Relaxed structures from a DFT study of Hf(HCl)(NH)Cl adsorbed on Hf/N-terminated HfN(100)

They can include metastable forms and reference structures, such as a clean host or a free molecule. Learned potentials proposed many of the starting structures, and made any amorphous part.

A slab (Cl2H2Hf41N41), relaxed in rev-vdW-DF2 with the first 40 atoms held:
86
Lattice="10.1277 0 0 0 10.1277 0 0 0 25" pbc="T T F"
N 0.01 0 6
Hf 5.074 0 6
N 3.048 1.013 6
Hf 8.112 1.013 6
Hf 1.023 2.026 6
N 6.087 2.026 6
Hf 4.061 3.038 6
N 9.125 3.038 6
N 2.035 4.051 6
Hf 7.099 4.051 6
Hf 0.01 5.064 6
N 5.074 5.064 6
Hf 3.048 6.077 6
N 8.112 6.077 6
N 1.023 7.089 6
Hf 6.087 7.089 6
N 4.061 8.102 6
Hf 9.125 8.102 6
Hf 2.035 9.115 6
N 7.099 9.115 6
Hf 0.01 0 8.265
N 5.074 0 8.265
Hf 3.048 1.013 8.265
N 8.112 1.013 8.265
N 1.023 2.026 8.265
Hf 6.087 2.026 8.265
N 4.061 3.038 8.265
Hf 9.125 3.038 8.265
Hf 2.035 4.051 8.265
N 7.099 4.051 8.265
N 0.01 5.064 8.265
Hf 5.074 5.064 8.265
N 3.048 6.077 8.265
Hf 8.112 6.077 8.265
Hf 1.023 7.089 8.265
N 6.087 7.089 8.265
Hf 4.061 8.102 8.265
N 9.125 8.102 8.265
N 2.035 9.115 8.265
Hf 7.099 9.115 8.265
Hf 5.061 0.012 10.523
Hf 8.145 1.018 10.518
Hf 4.033 3.029 10.525
Hf 7.114 4.041 10.524
Hf 0.017 5.036 10.524
Hf 3.037 6.06 10.527
Hf 6.088 7.09 10.51
Hf 9.137 8.124 10.522
Hf 2.021 9.147 10.517
N 3.042 1.015 10.566
Hf 1.019 2.019 10.643
N 6.09 2.027 10.562
N 9.128 3.033 10.566
N 2.03 4.043 10.556
N 5.077 5.06 10.554
N 8.117 6.081 10.558
N 1.023 7.092 10.556
N 4.053 8.101 10.56
N 7.099 9.121 10.56
N 0.01 10.125 10.571
Hf 6.085 2.029 12.704
Hf 5.085 5.065 12.7
Hf 8.106 6.095 12.702
Hf 1.027 7.082 12.695
Hf 4.068 8.085 12.7
Hf 7.08 9.114 12.701
Hf 3.12 0.986 12.807
N 8.082 1.008 12.767
N 4.084 3.049 12.803
Hf 9.062 3.084 12.808
Hf 2.068 4.114 12.801
N 10.124 5.089 12.801
N 3.062 6.107 12.82
N 6.088 7.089 12.842
N 9.114 8.086 12.836
N 2.055 9.087 12.765
N 1.019 2.017 12.859
N 7.085 4.059 12.862
N 5.089 10.121 12.86
Hf 10.107 10.069 12.944
Hf 1.014 2.002 14.946
N 0.126 0.225 15.043
Cl 2.128 4.247 15.495
H 9.919 9.685 15.74
Cl 1.028 1.965 17.784
H 1.61 3.129 17.821

A slab (Cl2H2Hf41N41), relaxed in rev-vdW-DF2 with the first 40 atoms held:
86
Lattice="10.1277 0 0 0 10.1277 0 0 0 25" pbc="T T F"
N 0.01 0 6
Hf 5.074 0 6
N 3.048 1.013 6
Hf 8.112 1.013 6
Hf 1.023 2.026 6
N 6.087 2.026 6
Hf 4.061 3.038 6
N 9.125 3.038 6
N 2.035 4.051 6
Hf 7.099 4.051 6
Hf 0.01 5.064 6
N 5.074 5.064 6
Hf 3.048 6.077 6
N 8.112 6.077 6
N 1.023 7.089 6
Hf 6.087 7.089 6
N 4.061 8.102 6
Hf 9.125 8.102 6
Hf 2.035 9.115 6
N 7.099 9.115 6
Hf 0.01 0 8.265
N 5.074 0 8.265
Hf 3.048 1.013 8.265
N 8.112 1.013 8.265
N 1.023 2.026 8.265
Hf 6.087 2.026 8.265
N 4.061 3.038 8.265
Hf 9.125 3.038 8.265
Hf 2.035 4.051 8.265
N 7.099 4.051 8.265
N 0.01 5.064 8.265
Hf 5.074 5.064 8.265
N 3.048 6.077 8.265
Hf 8.112 6.077 8.265
Hf 1.023 7.089 8.265
N 6.087 7.089 8.265
Hf 4.061 8.102 8.265
N 9.125 8.102 8.265
N 2.035 9.115 8.265
Hf 7.099 9.115 8.265
Hf 5.076 0.02 10.511
Hf 8.1 1.019 10.519
Hf 1.046 2.035 10.522
Hf 7.065 4.038 10.518
Hf 0.028 5.051 10.527
Hf 3.059 6.043 10.526
Hf 6.072 7.064 10.515
Hf 9.126 8.105 10.511
Hf 2.041 9.119 10.521
N 0.012 0.006 10.557
N 3.057 1.023 10.581
N 6.081 2.029 10.587
N 9.118 3.037 10.565
N 2.035 4.048 10.557
N 5.078 5.071 10.562
N 8.116 6.07 10.559
N 1.028 7.086 10.557
N 4.062 8.098 10.557
N 7.094 9.106 10.554
Hf 4.063 3.059 10.656
Hf 9.118 3.032 12.705
Hf 8.129 6.077 12.696
Hf 1.017 7.106 12.7
Hf 4.061 8.104 12.696
Hf 7.108 9.095 12.699
Hf 0 10.124 12.704
Hf 3.045 0.95 12.771
Hf 6.122 1.95 12.827
N 1.005 2.004 12.795
N 7.129 4.048 12.766
Hf 1.953 4.061 12.814
N 10.101 5.077 12.816
N 3.03 6.099 12.786
N 6.099 7.105 12.821
N 9.125 8.098 12.846
N 5.089 10.084 12.781
N 8.12 0.999 12.852
N 4.054 3.07 12.885
Hf 5.116 5.113 12.915
N 2.037 9.103 12.854
Hf 4.028 3.144 15
N 5.081 4.806 15.01
Cl 1.682 3.868 15.504
H 5.36 5.411 15.785
Cl 4.158 1.599 17.058
H 3.29 1.919 18.091
